Simulation summary

HSE06 predicts that N_O–Al_Zr in monoclinic zirconia (charge -1, spin 1/2, on the O site with 3 Zr at a mean 2.09 Å, about C1 symmetry, nucleus: O with 4 Zr at 2.13 to 2.31 Å, 3.07 Å from the atom with the most spin) (remark: this charge is never the stable one) has a ¹⁷O principal hyperfine coupling constant (smallest in magnitude) of -2.54 MHz, a ¹⁷O HFC principal value Aii (second largest in magnitude) of -2.58 MHz, a largest-magnitude principal value of the ¹⁷O hyperfine tensor of -8.38 MHz and a core spin-polarisation contribution to A_iso(¹⁷O) of 1.34 MHz.
rev-vdW-DF2 predicts that an isolated Pt adatom on NH-terminated TiN(111) (1 ML NH on the sites of the next N layer) (remark: the same calculation in r2SCAN+rVV10 missed its lab check on metal adatoms; the adatom is metastable, as it's lower once it enters or rearranges the surface; it has partly or wholly broken a bond of the surface; an idealized termination) has an adatom adsorption energy, E_ads = E(slab+atom) − E(slab) − E(atom) of -2.222 eV.
HSE06 on r²SCAN geometries gives cerium-doped TiO2 in the anatase (I41/amd) structure (Ce on 6.25% of Ti sites, 1.8×10²¹ Ce atoms per cm³) (periodically repeated neutral dopants, lattice constants fixed at the undoped r2SCAN values, no SOC) (remark: not checked against measurements) a change in VBM energy due to doping, with the host atom cores as reference of -0.042 eV, a spectral weight PKm(k) of the valence band edge state of 92 %, a fraction of the valence band edge state on cerium of 2.5 %, a ΔEC on doping (host-core aligned) of 0.022 eV, a conduction-band-edge spectral weight after doping of 86 % and a Ce character at the bottom of the conduction band of 0.3 %.
ωB97M-V/SMD//B3LYP-D4 predicts that Si-Cl bond breaking on halogen-etched silicon with H2O as the attacking species (Si(SiH3)3-Cl cluster, aq.) (associative pathway in pure water, 2 extra explicit H2O) (remark: this method missed its lab check) has a ΔEel(separated reactants → reactant complex) of -28.3 kJ/mol, a relative electronic energy of the adduct intermediate (separated reactants set to zero) of -37.4 kJ/mol, a relative electronic energy of transition state 2 (Si-Cl scission and H transfer, separated reactants as zero) of -23.2 kJ/mol and an electronic energy of the exit-channel complex relative to the separated-reactant asymptote of -30.2 kJ/mol.
DD-PBE0 on HSE06 geometries predicts that Fe on Si's site in zinc-blende SiGe in F-43m (an ordered alloy, charge -2, spin 2, about Td symmetry, nucleus: Ge with 3 Si at 2.38 to 2.39 Å and 1 Fe at 2.43 Å, 2.43 Å from the atom with the most spin, mean of 4 alike) has an atomic spin population (Voronoi partitioning) of 0.113 electrons.
r²SCAN gives a germanium dangling bond with two Si back-bonds and one Ge back-bond near the SiO2/Si0.75Ge0.25(001) interface, Si0.75Ge0.25 relaxed (0.9 Å into the Si0.75Ge0.25 from interface 1, total charge 0, reaction: Ge-H → bare Ge + H in a nearby bond) (remark: one path at one site in one model; the same calculation in HSE06 missed its lab check) a forward energy barrier of 2.12 eV.
r²SCAN gives an O atom (bonded to 3 Ga; 3.67 Å from the defect) at an O vacancy (charge 0; the missing O was bonded to 3 Ga; nearest metals Ga at 1.5 Å, Ga at 1.6 Å, Ga at 2.8 Å, Ga at 3.1 Å and Ga at 3.7 Å) in amorphous Ga-Zn oxide (Ga:Zn = 5:1) (remark: not checked against measurements; a learned potential made the glass; with the core hole its sign may differ) an O 1s XPS binding energy shift (initial-state approximation) referenced to the mean of all O sites in the defect-free film of -0.21 eV and an O 1s binding energy shift in the initial-state approximation, relative to the same atom without the defect of -0.09 eV.
harmonic transition-state theory on optB88-vdW//rev-vdW-DF2 predicts that the reaction Ni(iPr-amd)2* + H* → Ni(iPr-amd)* + HiPr-amd* on Al-terminated NiAl(100) (HiPr-amd: N,N'-diisopropylacetamidine, iPr-amd: N,N'-diisopropylacetamidinate) (remark: the same calculation in rev-vdW-DF2 missed its lab check on barriers; an adsorbed state has a lower form, perhaps behind a barrier; the path may rise further; a lower minimum lies just before the saddle; only an estimate, as no saddle converged) has a log10 of the forward reaction rate per site in s⁻¹ at unit coverages and 200 °C of 13.0, a log10 of the forward reaction rate per site in s⁻¹ at unit coverages and 300 °C of 13.0 and a log10 of the forward reaction rate per site in s⁻¹ at unit coverages and 400 °C of 12.6.
rev-vdW-DF2 on r²SCAN+rVV10 geometries predicts that one H2O molecule in amorphous Na2Si2O5 (at one cell's bottleneck, in a ring of 1 Na, 6 Si and 7 O atoms, centred 1.18 Å from the nearest atom of the undisturbed glass, closest contact H to O 1.43 Å) (remark: not checked against measurements; a learned potential made the glass; bonds of the glass change; for the intact gas, which may also react with the glass; one of the path's saddles is unconfirmed, so the barrier may be too low; a lower path may be missing) has an energy barrier for permeation from the gas phase to the highest saddle point on the most favourable path through the glass of 0.40 eV and a percolation barrier for diffusion through the glass, measured from the deepest site of 1.58 eV.
HSE06 predicts that O_i in a-In-Ga-Zn-O (In:Ga:Zn = 3:1:1) (mean over 3 sites with 2 In + 1 Ga around the defect's anion) (remark: a learned potential made the glass; not checked against measurements; it may sooner change its charge at most sites; a lower hop is often missed) has a lowest single-hop barrier (charge -2, the spare oxide ion moves on) of 1.08 eV.
B3LYP-D4/C-PCM predicts that Si-C bond scission in Si(OSiH3)2(OH)-CH3 (low-k SiCOH cluster model) by aqueous OH⁻ in the presence of N(CH3)4⁺ (associative route in 1 M pre-associated etchant with 3 extra explicit solvent waters) (remark: this method missed its lab check; B3LYP-D4 and ωB97M-V disagree, so the saddle may be misplaced) has a Gibbs free energy increase at 25 °C between the two points that define the ωB97M-V barrier of 175.0 kJ/mol.
r²SCAN gives an In atom (bonded to 6 O; 3.23 Å from the defect) at an O vacancy holding two H (charge 0; as two H on metals; the missing O was bonded to 1 In and 3 Zn; nearest metals In at 2.0 Å, Zn at 2.1 Å, Zn at 2.1 Å, Zn at 2.3 Å and In at 3.3 Å) in In-Zn-O in the amorphous phase (In:Zn at. ratio 1:3) (remark: not checked against measurements; a learned potential made the glass; with the core hole its sign may differ) an In 1s XPS binding energy shift (initial-state approximation) referenced to the mean of all In sites in the defect-free film of -0.64 eV and an In 1s binding energy shift in the initial-state approximation, relative to the same atom without the defect of 0.06 eV.
r²SCAN with HSE06 band edges predicts that the point defect Ir_Ga in Al7GaN8 in Cm (atomically ordered alloy) (remark: spin-orbit coupling matters here, and is left out; less sure for a partly filled d or f shell; the host's gap may be too narrow) has a transition level ε(−/2−) measured from the VBM of 4.27 eV and a transition level ε(−/2−) measured down from the CBM of 0.96 eV.
RPBE//r²SCAN+rVV10 gives the reaction Hf(NH2)2* + F* + NH3(g) → Hf(NH2)3* + HF(g) at a top Hf atom (originally bonded to 6 F) on HfF4(100) (1.52 nm² cell) (remark: not checked against measurements) a reaction energy ΔE for taking up the ligand of 1.07 eV.
r²SCAN+rVV10 on r²SCAN geometries gives cleavage fracture on a (111) plane decorated with Ru_Cu substitutional defects in Cu (copper) in Fm-3m (Ru areal density 6.03 nm⁻², i.e. 1 per 3 in-plane primitive cells, uncharged cell, interlayer spacing 2.06 Å at the cut) (remark: not checked against measurements) a change in unrelaxed cleavage energy per Ru atom with respect to the pristine crystal of 0.18 eV, a rigid-block cohesive strength estimated at the separation of maximum traction in r2SCAN of 26.3 GPa and a relative change in cohesive strength vs. the pure crystal (estimated at the r2SCAN peak-stress separation) of 9.2 %.
G0W0@ωB97X-D3(BJ)//ωB97X-D3(BJ) gives gaseous P4 (name: tetraphosphorus) (remark: not checked against measurements) an electron binding energy of occupied level 5, numbered downward from the highest with degenerate levels taken together of 24.8 eV.